First-principles data

Cu(001) on NbSi2(11−21) (C40 structure)
functional: r2SCAN+rVV10
separation work: 3.12 J/m²
work of adhesion (limited to the metal's work of cohesion): 3.12 J/m²
angle of contact: 57 deg
interface spacing: 1.72 Å